Calculated properties

Task: estimate the r2SCAN meta-GGA result for Fe₃Co₈Pd₂ (space group C2/m) (remark: doubtful: it includes the strain energy of another functional's geometry).
Answer: formation energy 0.00 eV atom⁻¹